First-principles data

| compound | space group | case | functional | remark | result | expt. |
|---|---|---|---|---|---|---|
| silver metaborate (AgBO$_2$) | C2/m | - | MACE-MPA-0 (machine-learned potential) | - | wavenumber of the lowest-lying optical phonon at the Brillouin zone centre (negative if imaginary) 74.16 cm-1 | - |
| LaYRu2Co2B4 | C222 | +1.5% uniaxial strain along [100] | DFT (PBEsol) | - | wavenumber of the lowest-lying optical phonon at the Brillouin zone centre (negative if imaginary) 113.3 cm-1 | - |
| AlAgCo$_2$ | P3m1 | - | SevenNet-l3i5 (machine-learned potential) | - | wavenumber of the lowest-lying optical phonon at the Brillouin zone centre (negative if imaginary) 58.09 cm-1 | - |
| KLaO2 | R-3m | at 7.5 GPa | DFT (PBEsol) | - | wavenumber of the lowest-lying optical phonon at the Brillouin zone centre (negative if imaginary) 117.1 cm-1; average κ$_L$ at 300 K 8.197 W/(m K); κ$_{ph}$(300 K) perpendicular to the c axis 9.550 W/(m K); lattice thermal conductivity κ$_L$ along c at 300 K 5.492 W/(m K); orientation-averaged phonon thermal conductivity at 300 K for isotopically pure material 8.233 W/(m K) | - |
| Mg4PtCu | I422 | - | PET-MAD-S 1.6 (machine-learned potential) | - | wavenumber of the lowest-lying optical phonon at the Brillouin zone centre (negative if imaginary) 112.3 cm-1 | - |
| Mo$_2$Ta$_5$ | R$\bar{3}$m | - | PET-OMat-S (machine-learned potential) | - | wavenumber of the lowest-lying optical phonon at the Brillouin zone centre (negative if imaginary) 106.2 cm-1 | - |
| MgNbCu4 | F-43m | - | PET-MAD-S 1.6 (machine-learned potential) | - | wavenumber of the lowest-lying optical phonon at the Brillouin zone centre (negative if imaginary) 95.27 cm-1 | - |
| Zn$_2$Pt$_2$LaMg | P$\bar{3}$m1 | - | SevenNet-0 (machine-learned potential) | - | wavenumber of the lowest-lying optical phonon at the Brillouin zone centre (negative if imaginary) 48.86 cm-1 | - |
| Sc2CoAg | P4/mmm | - | HSE06 hybrid DFT | - | wavenumber of the lowest-lying optical phonon at the Brillouin zone centre (negative if imaginary) 123.9 cm-1 | - |
| TaMoRhPt | Pmmm | - | PET-OMat-S (machine-learned potential) | - | wavenumber of the lowest-lying optical phonon at the Brillouin zone centre (negative if imaginary) 100.9 cm-1 | - |
| BaSrPt2Ge6 | Amm2 | -0.5% uniaxial strain along [001] | DFT (PBEsol) | - | wavenumber of the lowest-lying optical phonon at the Brillouin zone centre (negative if imaginary) 81.95 cm-1 | - |
| VNa$_2$KO$_4$ | I$\bar{4}$2m | 7.5 GPa | LDA+U | - | wavenumber of the lowest-lying optical phonon at the Brillouin zone centre (negative if imaginary) 148.3 cm-1 | - |
| Li$_3$Ba | Pmmm | - | r2SCAN meta-GGA | - | wavenumber of the lowest-lying optical phonon at the Brillouin zone centre (negative if imaginary) 99.98 cm-1 | - |
| InRh$_2$Zn | Fm$\bar{3}$m | using the FeRh$_2$In cell parameters | DFT (PBEsol) | - | wavenumber of the lowest-lying optical phonon at the Brillouin zone centre (negative if imaginary) 172.0 cm-1 | - |
| hexagonal gallium sesquisulfide | - | +2% (0001) biaxial strain, out-of-plane dimension fixed | r2SCAN meta-GGA | - | wavenumber of the lowest-lying optical phonon at the Brillouin zone centre (negative if imaginary) 44.95 cm-1; one-third of the trace of the high-frequency dielectric tensor 5.327; long-wavelength refractive index n$_∞$ averaged over polarisation directions 2.308; Δn (n$_e$ − n$_o$) 0.023 | unstrained Ga2S3 (β, monoclinic, Cc): size of the birefringence 0.0239 (single crystal); unstrained Ga2S3 (γ, F-43m): electronic permittivity 5.8 (298 K, infrared reflectivity) |
| Pd2AuZn3 | P4/mmm | - | DFT (PBEsol) | - | wavenumber of the lowest-lying optical phonon at the Brillouin zone centre (negative if imaginary) 61.74 cm-1 | - |
| titanium diselenide (TiSe$_2$) | R3m | - | r2SCAN+D3(BJ) | - | wavenumber of the lowest-lying optical phonon at the Brillouin zone centre (negative if imaginary) 87.28 cm-1 | - |
| Pt4Au | I4/m | - | EAM (force field) | - | wavenumber of the lowest-lying optical phonon at the Brillouin zone centre (negative if imaginary) 88.38 cm-1 | - |
| BiNa$_3$S$_4$ | I$\bar{4}$2m | - | HSE06 hybrid DFT | - | wavenumber of the lowest-lying optical phonon at the Brillouin zone centre (negative if imaginary) 67.07 cm-1 | - |
| Al$_3$CuAg$_2$W$_2$ | P4mm | - | PET-MAD-S 1.6 (machine-learned potential) | - | wavenumber of the lowest-lying optical phonon at the Brillouin zone centre (negative if imaginary) 75.27 cm-1 | - |
| GaAlSb2 | P2/m | - | PET-OMAD-S (machine-learned potential) | - | wavenumber of the lowest-lying optical phonon at the Brillouin zone centre (negative if imaginary) 37.68 cm-1; average κ$_L$ at 300 K 10.77 W/(m K); orientation-averaged phonon thermal conductivity at 300 K for isotopically pure material 10.89 W/(m K) | - |
| ordered TiSnTe$_{1.5}$S$_{0.5}$Se$_2$ | P1 | +2.4% [010]/[001] shear strain | r2SCAN meta-GGA | - | wavenumber of the lowest-lying optical phonon at the Brillouin zone centre (negative if imaginary) 31.06 cm-1 | - |
| germanium diphosphide (GeP$_2$) | Pa$\bar{3}$ | - | HSE06 hybrid DFT | - | wavenumber of the lowest-lying optical phonon at the Brillouin zone centre (negative if imaginary) 94.63 cm-1 | - |
| GaAlN2 | Pmmn | +3% shear strain between [010] and [001] | DFT (PBEsol) | - | wavenumber of the lowest-lying optical phonon at the Brillouin zone centre (negative if imaginary) 151.7 cm-1; average κ$_L$ at 300 K 15.56 W/(m K); orientation-averaged phonon thermal conductivity at 300 K for isotopically pure material 15.64 W/(m K) | - |
| ordered Mg$_{0.5}$Cd$_{0.5}$Se | R3m | - | r2SCAN meta-GGA | - | wavenumber of the lowest-lying optical phonon at the Brillouin zone centre (negative if imaginary) 29.97 cm-1 | - |
| magnesium metavanadate (MgV$_2$O$_6$) | C2/m | -1.2% [100] uniaxial strain | DFT (PBEsol) | doubtful: a label or description may not fit the structure that was computed | wavenumber of the lowest-lying optical phonon at the Brillouin zone centre (negative if imaginary) 100.2 cm-1; one-third of the trace of the high-frequency dielectric tensor 4.139 | - |
| Sn3GeSe4 | Cm | at 1.5 GPa | r2SCAN meta-GGA | - | wavenumber of the lowest-lying optical phonon at the Brillouin zone centre (negative if imaginary) 18.99 cm-1 | - |
| Mn$_2$B$_2$Si | Cmmm | (001) plane strained biaxially by -2.4% | DFT-LDA | - | wavenumber of the lowest-lying optical phonon at the Brillouin zone centre (negative if imaginary) 196.1 cm-1 | - |
| ThCr2Si2-type SrCo2Si2 | I4/mmm | +1% biaxial strain in the (001) plane, other dimensions held | DFT (PBEsol) | - | wavenumber of the lowest-lying optical phonon at the Brillouin zone centre (negative if imaginary) 156.6 cm-1 | - |
| Rb2LiTeH | #123 | - | DFT (PBEsol) | - | wavenumber of the lowest-lying optical phonon at the Brillouin zone centre (negative if imaginary) -462.1 cm-1; one-third of the trace of the high-frequency dielectric tensor 4.657; long-wavelength refractive index n$_∞$ averaged over polarisation directions 2.158 | - |
| AlInCaGe$_2$ | P3m1 | - | r2SCAN meta-GGA | - | wavenumber of the lowest-lying optical phonon at the Brillouin zone centre (negative if imaginary) 68.88 cm-1 | - |
| InAl$_2$Pt$_9$ | P$\bar{3}$m1 | - | r2SCAN meta-GGA | - | wavenumber of the lowest-lying optical phonon at the Brillouin zone centre (negative if imaginary) 29.35 cm-1 | - |